{"formula": "RuCrNdSrO6", "sg": "P21", "xc": "r2SCAN", "largest altermagnetic splitting [eV]": 0.13, "mean altermagnetic splitting [eV]": 0.021, "lead of the best altermagnetic order over the best other [meV per magnetic atom]": 5.8}
{"formula": "BaSrY2S5", "sg": "Pnma", "xc": "r2SCAN", "density [g/cm³]": 3.91, "energy above competing phases [meV/atom]": 45, "cohesive energy [eV/atom]": 5.42}
{"formula": "Mn5Mg6Li27N22", "sg": "P1", "xc": "r2SCANh", "remark": "the magnetic order is undecided", "largest atomic moment [μB]": 1.61, "magnetisation [T]": 0.16, "lead of parallel spins over the best other order [meV per magnetic atom]": 1}
{"formula": "Mn5Si3B", "sg": "P63/mcm", "xc": "r2SCAN", "gain of a spin spiral over the lowest collinear order [meV per magnetic atom]": 0.0, "twist of the spin spiral [° per nm]": 0, "angle from collinear of the spiral's nearest spins that turn [°]": 0.00, "share of a twist's cost that competing couplings take away [%]": 50}
{"formula": "Si2Bi2Se", "sg": "P3", "xc": "r2SCAN+rVV10", "net magnetic moment [μB/atom]": 0.00}
{"formula": "V2Sc3MgLiN6", "sg": "R3m", "xc": "r2SCAN", "calculated band gap [eV]": 0.00}
{"formula": "ReCd4Na5O10", "sg": "C2/m", "xc": "HSE06", "calculated band gap [eV]": 2.33}
{"formula": "ZnFe2GeN4", "sg": "Pc", "xc": "r2SCAN", "formation energy [eV/atom]": -0.19}
{"formula": "Mn3SiO8", "sg": "C2/m", "xc": "r2SCAN", "shear modulus [GPa]": 147, "Young's modulus [GPa]": 373}
{"formula": "AlNaO2", "sg": "I-42d", "xc": "r2SCAN+rVV10, harmonic", "lowest optical phonon at Γ (negative if imaginary) by r2SCAN [cm⁻¹]": 148, "highest phonon at Γ without the LO shift by r2SCAN [cm⁻¹]": 817, "lowest phonon among the waves that double the cell (negative if imaginary) by r2SCAN [cm⁻¹]": 71, "most imaginary phonon (negative, or 0 if there is none) by r2SCAN [cm⁻¹]": 0, "top of the phonon spectrum by r2SCAN [cm⁻¹]": 923, "mean phonon frequency by r2SCAN [cm⁻¹]": 408}
{"formula": "Be2Cd3O5", "sg": "I4/mmm", "xc": "r2SCAN", "formation energy [eV/atom]": -1.68}
{"formula": "V2SiSe5", "sg": "P21/m", "xc": "r2SCAN", "calculated least direct gap [eV]": 0.53}
{"formula": "Pd13As2", "sg": "P-1", "xc": "r2SCAN", "shear modulus [GPa]": 31, "Young's modulus [GPa]": 87}
{"formula": "Be2Cu4PdCo3", "sg": "P4/mmm", "xc": "r2SCAN", "volume [Å³/atom]": 10.7}
{"formula": "NiVSi2", "sg": "Pnnm", "xc": "r2SCAN", "calculated band gap [eV]": 0.00}
{"formula": "InC2", "sg": "P21/m", "xc": "r2SCAN+rVV10", "net magnetic moment [μB/atom]": 0.00}